First-principles data

compound; space group; system; theory; result; measured
HfZrN2 (hafnium zirconium nitride); No. 43; -; PBEsol; "ρ 10.69 g/cm3; mean NN distance 2.247 Å; a 10.82 Å; unit-cell edge length b 10.88 Å; c-axis lattice parameter 6.286 Å"; -
Sn3As4 (tin arsenide); No. 215; -; LDA; "ρ 5.940 g/cm3; mean NN distance 2.627 Å; a 5.681 Å; average distance from the Sn site to its 4 nearest neighbors 2.627 Å"; -
Ga5BAs6; P3m1; -; r2SCAN; "ρ 5.260 g/cm3; mean NN distance 2.354 Å; a 3.917 Å; c-axis lattice parameter 19.22 Å; average distance from the B site to its 4 nearest neighbors 2.279 Å"; -
InTlAlAs3 (indium thallium aluminum arsenide); No. 8; -; r2SCAN; "ρ 5.840 g/cm3; mean NN distance 2.529 Å; a 14.07 Å; unit-cell edge length b 4.240 Å; c-axis lattice parameter 6.017 Å; β (conventional cell) 115.3 °"; -
Y3InN4 (yttrium indium nitride); No. 166; -; PBE; "ρ 6.351 g/cm3; mean NN distance 2.421 Å; a 3.458 Å; c-axis lattice parameter 33.15 Å; average distance from the In site to its 6 nearest neighbors 2.406 Å"; -
indium arsenide; No. 59; -; PBE; "ρ 6.708 g/cm3; mean NN distance 2.863 Å; a 4.933 Å; unit-cell edge length b 5.726 Å; c-axis lattice parameter 3.325 Å; smallest separation between any indium atom and another atom 2.863 Å"; InAs (sphalerite, F-43m): density 5.66 g/cm³
GaSc3N4 (gallium scandium nitride); No. 215; -; PBEsol; "ρ 3.999 g/cm3; mean NN distance 2.031 Å; a 4.765 Å; average distance from the Sc site to its 4 nearest neighbors 2.086 Å"; -
GaAlP2; P3m1; -; r2SCAN; "ρ 3.233 g/cm3; mean NN distance 2.363 Å; a 3.852 Å; c-axis lattice parameter 19.03 Å; average distance from the P site to its 4 nearest neighbors 2.365 Å"; -
Bi4NO4Br; No. 12; -; PBEsol; "ρ 9.230 g/cm3; mean NN distance 2.310 Å; a 11.84 Å; unit-cell edge length b 3.596 Å; c-axis lattice parameter 8.529 Å; β (conventional cell) 99.92 °"; -
SbVBi2I2; No. 187; -; PBE+D3(BJ); "ρ 8.200 g/cm3; mean NN distance 3.034 Å; a 3.707 Å; c-axis lattice parameter 14.37 Å; average distance from the V site to its 6 nearest neighbors 2.867 Å"; -
CZTS; No. 82; -; r2SCAN; "ρ 4.604 g/cm3; mean NN distance 2.322 Å; a 5.412 Å; c-axis lattice parameter 10.82 Å; smallest separation between any tin atom and another atom 2.437 Å"; density 4.56 g/cm³ (kesterite), a = 5.427, c = 10.84 Å (kesterite)
strontium disilicide; No. 166; -; PBEsol; "ρ 3.275 g/cm3; mean NN distance 2.698 Å; a 3.893 Å; c-axis lattice parameter 16.67 Å; average distance from the Sr site to its 8 nearest neighbors 3.228 Å"; SrSi2 (phase not stated): density 3.35 g/cm³ (cubic)
cubic potassium cadmium fluoride; No. 221; -; PBE; "ρ 3.876 g/cm3; mean NN distance 2.420 Å; a 4.470 Å; average distance from the Cd site to its 6 nearest neighbors 2.235 Å"; -
AgGaSTe; No. 160; -; PBEsol; "ρ 5.484 g/cm3; mean NN distance 2.388 Å; a 4.188 Å; average distance from the Ag site to its 3 nearest neighbors 2.470 Å"; -
TiTaC2 (titanium tantalum carbide); No. 186; -; PBEsol; "ρ 8.736 g/cm3; mean NN distance 2.074 Å; a 3.609 Å; c-axis lattice parameter 8.523 Å; average distance from the Ta site to its 4 nearest neighbors 2.111 Å"; -
ScInSi2O7; No. 12; -; PBEsol; "ρ 4.200 g/cm3; mean NN distance 1.720 Å; a 10.24 Å; unit-cell edge length b 8.578 Å; c-axis lattice parameter 6.573 Å; β (conventional cell) 116.0 °"; -
KLiTa2O6 (potassium lithium tantalum oxide); No. 146; -; PBEsol; "ρ 6.792 g/cm3; mean NN distance 2.018 Å; a 5.543 Å; c-axis lattice parameter 13.89 Å; average distance from the K site to its 6 nearest neighbors 2.697 Å"; -
intermetallic MnNiAlSn; No. 216; -; PBE; "ρ 6.873 g/cm3; mean NN distance 2.730 Å; a 6.305 Å; average distance from the Al site to its 8 nearest neighbors 2.730 Å"; -
HfSi3C2Ge2; No. 156; -; PBEsol; "ρ 6.052 g/cm3; mean NN distance 2.104 Å; a 3.183 Å; c-axis lattice parameter 13.51 Å; avg. 1NN shell distance (Hf site) 2.212 Å"; -
LaYGa2O6; Fm-3m; -; PBEsol; "ρ 6.845 g/cm3; mean NN distance 2.074 Å; a 7.660 Å; average distance from the Ga site to its 6 nearest neighbors 1.915 Å"; -
GaBSb2; No. 160; -; PBE; "ρ 5.620 g/cm3; mean NN distance 2.403 Å; a 4.050 Å; c-axis lattice parameter 20.23 Å; avg. 1NN shell distance (Sb site) 2.457 Å"; -
ZnSnBr6 (zinc tin bromide); No. 148; -; PBEsol; "ρ 5.043 g/cm3; mean NN distance 2.608 Å; a 6.534 Å; c-axis lattice parameter 17.73 Å; average distance from the Sn site to its 6 nearest neighbors 2.646 Å"; -
Hf2TiN2O; I4/mmm; -; PBEsol; "ρ 11.52 g/cm3; mean NN distance 2.174 Å; a 3.136 Å; c-axis lattice parameter 13.16 Å; average distance from the Hf site to its 6 nearest neighbors 2.215 Å"; -
Zr5Si3; I4/mcm; -; PBE; "ρ 5.854 g/cm3; mean NN distance 2.715 Å; a 7.005 Å; c-axis lattice parameter 12.50 Å; avg. 1NN shell distance (Zr site) 3.046 Å"; Zr5Si3 (P63/mcm): density 6.04 g/cm³ (X-ray)
intermetallic La5Sn3; No. 193; -; PBEsol; "ρ 6.651 g/cm3; mean NN distance 3.267 Å; a 9.433 Å; c-axis lattice parameter 6.809 Å; average distance from the Sn site to its 11 nearest neighbors 3.513 Å"; -
CaIrO3; I4/mcm; -; PBE; "ρ 7.730 g/cm3; mean NN distance 2.076 Å; a 5.564 Å; c-axis lattice parameter 7.780 Å; average distance from the Ir site to its 6 nearest neighbors 2.020 Å"; -
KBiTi2O6 (potassium bismuth titanium oxide); No. 225; -; r2SCAN; "ρ 6.197 g/cm3; mean NN distance 2.107 Å; a 7.783 Å; average distance from the Ti site to its 6 nearest neighbors 1.946 Å"; K0.5Bi0.5TiO3 (alloy, tetragonal, P4mm): density 5.77 g/cm³ (ceramic, 298 K, X-ray density, powder XRD Rietveld)
Pb2SiN4; Cc; -; PBE; "ρ 8.470 g/cm3; mean NN distance 1.936 Å; a 7.203 Å; unit-cell edge length b 10.97 Å; c-axis lattice parameter 6.103 Å; β (conventional cell) 125.8 °"; -
Mg3ZnO4; Pm-3m; -1% biaxial strain in the (001) plane; PBE; "ρ 4.358 g/cm3; mean NN distance 2.115 Å; minimum first-shell coordination distance d_min of O 2.115 Å; d_max from O to its first coordination shell 2.154 Å; out-of-plane strain normal to (001) 0.825 %"; -
Hf3Si3N8; R-3m; -; PBEsol; "ρ 8.152 g/cm3; mean NN distance 1.965 Å; a 5.857 Å; c-axis lattice parameter 15.05 Å; avg. 1NN shell distance (Hf site) 2.078 Å"; -
hafnium phosphide; No. 225; -; PBE; "ρ 9.645 g/cm3; mean NN distance 2.622 Å; a 5.244 Å; average distance from the P site to its 6 nearest neighbors 2.622 Å"; HfP (P63/mmc): density 9.78 g/cm³ (X-ray)
Hf2Zr2NbO10 (hafnium zirconium niobium oxide); No. 166; -; PBEsol; "ρ 8.250 g/cm3; mean NN distance 2.171 Å; a 3.556 Å; c-axis lattice parameter 43.68 Å; average distance from the Nb site to its 8 nearest neighbors 2.157 Å"; -